{"formula": "GaNi9Co2", "sg": "P4/mmm", "xc": "DFT-r2SCAN", "EFG tensor eigenvalue V_zz for Co [×10²¹ V/m²]": -5.08, "Co quadrupolar asymmetry parameter η_Q": 0.00, "Co quadrupolar coupling constant C_Q (absolute value) [MHz]": 51.6, "highest zero-field quadrupole resonance frequency of the Co nuclei [MHz]": 11.1, "EFG tensor eigenvalue V_zz for Ga [×10²¹ V/m²]": -0.13, "Ga quadrupolar asymmetry parameter η_Q": 0.00}
{"formula": "BiPd2", "sg": "I4/mmm", "xc": "DFT-r2SCAN", "EFG tensor eigenvalue V_zz for Pd [×10²¹ V/m²]": -1.00, "Pd quadrupolar asymmetry parameter η_Q": 0.00, "Pd quadrupolar coupling constant C_Q (absolute value) [MHz]": 16.0, "highest zero-field quadrupole resonance frequency of the Pd nuclei [MHz]": 4.79, "EFG tensor eigenvalue V_zz for Bi [×10²¹ V/m²]": -28.2, "Bi quadrupolar asymmetry parameter η_Q": 0.00}
{"formula": "SnCo2Sc8", "sg": "C2/m", "xc": "DFT-r2SCAN", "EFG tensor eigenvalue V_zz for Co [×10²¹ V/m²]": 5.08, "Co quadrupolar asymmetry parameter η_Q": 0.51, "Co quadrupolar coupling constant C_Q (absolute value) [MHz]": 51.6, "highest zero-field quadrupole resonance frequency of the Co nuclei [MHz]": 10.8, "EFG tensor eigenvalue V_zz for Sn [×10²¹ V/m²]": 6.31, "Sn quadrupolar asymmetry parameter η_Q": 0.31}
{"formula": "Rb8Sb2Po", "sg": "Immm", "xc": "r2SCAN+rVV10", "EFG tensor eigenvalue V_zz for Sb [×10²¹ V/m²]": -5.43, "Sb quadrupolar asymmetry parameter η_Q": 0.05, "Sb quadrupolar coupling constant C_Q (absolute value) [MHz]": 71.3, "highest zero-field quadrupole resonance frequency of the Sb nuclei [MHz]": 21.4, "EFG tensor eigenvalue V_zz for Po [×10²¹ V/m²]": 19.0, "Po quadrupolar asymmetry parameter η_Q": 0.08}
{"formula": "Zn2CuPd6", "sg": "P42/mnm", "xc": "DFT-r2SCAN", "EFG tensor eigenvalue V_zz for Cu [×10²¹ V/m²]": -1.49, "Cu quadrupolar asymmetry parameter η_Q": 0.83, "Cu quadrupolar coupling constant C_Q (absolute value) [MHz]": 7.91, "highest zero-field quadrupole resonance frequency of the Cu nuclei [MHz]": 4.38, "EFG tensor eigenvalue V_zz for Zn [×10²¹ V/m²]": -0.82, "Zn quadrupolar asymmetry parameter η_Q": 0.78}
{"formula": "Ba2Au5Sb3", "sg": "Ibam", "xc": "r2SCAN+rVV10", "EFG tensor eigenvalue V_zz for Ba [×10²¹ V/m²]": -1.50, "Ba quadrupolar asymmetry parameter η_Q": 0.35, "Ba quadrupolar coupling constant C_Q (absolute value) [MHz]": 8.55, "highest zero-field quadrupole resonance frequency of the Ba nuclei [MHz]": 4.36}
{"formula": "Sr6TeSe2S3", "sg": "C2/m", "xc": "r2SCAN+rVV10", "EFG tensor eigenvalue V_zz for Te [×10²¹ V/m²]": 2.96, "Te quadrupolar asymmetry parameter η_Q": 0.85, "EFG tensor eigenvalue V_zz for Se [×10²¹ V/m²]": 2.22, "Se quadrupolar asymmetry parameter η_Q": 0.37}
{"formula": "AuPd6Mn2", "sg": "Fmmm", "xc": "DFT-r2SCAN", "EFG tensor eigenvalue V_zz for Mn [×10²¹ V/m²]": -1.22, "Mn quadrupolar asymmetry parameter η_Q": 0.20, "Mn quadrupolar coupling constant C_Q (absolute value) [MHz]": 9.74, "highest zero-field quadrupole resonance frequency of the Mn nuclei [MHz]": 2.90}
{"formula": "Rb3Bi3US8", "sg": "R-3m", "xc": "r2SCAN+rVV10", "EFG tensor eigenvalue V_zz for Rb [×10²¹ V/m²]": -5.46, "Rb quadrupolar asymmetry parameter η_Q": 0.39, "Rb quadrupolar coupling constant C_Q (absolute value) [MHz]": 17.6, "highest zero-field quadrupole resonance frequency of the Rb nuclei [MHz]": 9.04, "EFG tensor eigenvalue V_zz for Bi [×10²¹ V/m²]": 7.22, "Bi quadrupolar asymmetry parameter η_Q": 0.85}
{"formula": "SrGeRuO6", "sg": "P-31c", "xc": "DFT-r2SCAN", "EFG tensor eigenvalue V_zz for O [×10²¹ V/m²]": 7.50, "O quadrupolar asymmetry parameter η_Q": 0.32, "O quadrupolar coupling constant C_Q (absolute value) [MHz]": 4.64, "highest zero-field quadrupole resonance frequency of the O nuclei [MHz]": 1.37}
{"formula": "AlZn5Ag2Mg2", "sg": "P4/mbm", "xc": "DFT-r2SCAN", "EFG tensor eigenvalue V_zz for Al [×10²¹ V/m²]": -1.79, "Al quadrupolar asymmetry parameter η_Q": 0.00, "Al quadrupolar coupling constant C_Q (absolute value) [MHz]": 6.36, "highest zero-field quadrupole resonance frequency of the Al nuclei [MHz]": 1.91}
{"formula": "CuNd3GeSe7", "sg": "P63", "xc": "r2SCAN+rVV10", "EFG tensor eigenvalue V_zz for Cu [×10²¹ V/m²]": 7.29, "Cu quadrupolar asymmetry parameter η_Q": 0.00, "Cu quadrupolar coupling constant C_Q (absolute value) [MHz]": 38.8, "highest zero-field quadrupole resonance frequency of the Cu nuclei [MHz]": 19.4, "EFG tensor eigenvalue V_zz for Ge [×10²¹ V/m²]": -1.89, "Ge quadrupolar asymmetry parameter η_Q": 0.00}